Relaxed structures from a DFT study of the aqueous cleavage of the Si-Ge bond of Si(OH)2F-GeH3 (a cluster model of SiGe) by OH⁻; 3 further explicit waters

They can include metastable forms and fragments. Learned potentials proposed many of the starting structures.

The reactants' complex (1 F, 1 Ge, 12 H, 6 O and 1 Si atoms, charge -1, singlet), relaxed in B3LYP-D4 in a continuum of water:
21
pbc="F F F"
O -1.386 -0.454 0.767
Si -0.314 0.314 1.643
O 1.134 -0.459 1.828
F -0.807 0.457 3.205
Ge 0.062 2.564 0.927
O -0.826 -2.867 -0.156
O 1.178 0.208 -2.184
O -1.52 0.263 -1.767
O 1.75 -1.861 -0.42
H -0.913 -3.511 0.562
H 1.444 -0.973 1.034
H 0.732 3.434 2.017
H -1.248 3.282 0.526
H 0.992 2.623 -0.308
H -1.081 -1.982 0.248
H 1.516 1.015 -1.765
H 0.193 0.27 -2.073
H -1.52 0.022 -0.789
H -1.884 1.16 -1.807
H 0.894 -2.351 -0.398
H 1.605 -1.153 -1.092

The products' complex (1 F, 1 Ge, 12 H, 6 O and 1 Si atoms, charge -1, singlet), relaxed in B3LYP-D4 in a continuum of water:
21
pbc="F F F"
O -1.14 -0.301 2.097
Si 0.15 0.688 1.876
O 1.507 -0.139 2.34
F 0.067 1.769 3.099
Ge 1.053 -1.921 -1.256
O 0.227 1.402 0.474
O -1.452 1.056 -1.484
O -3.097 -0.259 0.216
O 2.499 1.727 -0.845
H -0.778 1.191 -0.74
H 1.847 -0.789 1.706
H -0.274 -1.99 -0.486
H 1.32 -3.269 -1.951
H 2.203 -1.623 -0.277
H 1.648 1.594 -0.331
H -1.024 0.438 -2.096
H -2.587 0.219 -0.491
H -3.835 0.329 0.437
H -1.879 -0.264 1.436
H 2.561 0.945 -1.412
H 0.983 -0.804 -2.313

An intermediate (1 F, 1 Ge, 12 H, 6 O and 1 Si atoms, charge -1, singlet), relaxed in B3LYP-D4 in a continuum of water:
21
pbc="F F F"
O -1.745 1.078 0.784
Si -0.1 1.207 0.39
O 0.907 1.91 1.546
F -0.409 2.805 -0.318
Ge 0.713 0.577 -1.781
O -0.643 -2.632 -0.271
O 2.861 -1.157 0.987
O 0.219 -0.41 1.035
O -3.044 -1.131 -0.378
H -2.247 1.875 0.557
H 0.955 2.874 1.466
H -0.37 0.788 -2.872
H 1.202 -0.883 -1.954
H 1.902 1.472 -2.222
H -0.187 -2.631 -1.126
H 3.343 -0.413 1.377
H 1.913 -0.874 1.006
H -0.052 -0.526 1.96
H -0.281 -1.836 0.199
H -2.644 -0.337 0.041
H -2.29 -1.757 -0.426

An intermediate (1 F, 1 Ge, 12 H, 6 O and 1 Si atoms, charge -1, singlet), relaxed in B3LYP-D4 in a continuum of water:
21
pbc="F F F"
O -1.066 1.118 2.463
Si 0.418 1.009 1.826
O 1.124 -0.449 1.929
F 1.316 1.961 2.77
Ge 0.809 -2.223 -0.849
O 0.408 1.593 0.306
O -1.683 0.531 -1.28
O -3.079 0.104 1.038
O 2.444 0.996 -1.286
H -0.951 0.978 -0.803
H 1.016 -1.081 1.153
H -0.491 -1.95 -1.754
H 1.813 -1.576 -1.93
H 1.019 -3.714 -1.379
H 2.443 1.503 -2.113
H -1.304 -0.335 -1.527
H -2.673 0.195 0.139
H -1.838 0.714 1.972
H -3.176 -0.851 1.174
H 1.189 1.405 -0.292
H 2.262 0.072 -1.558
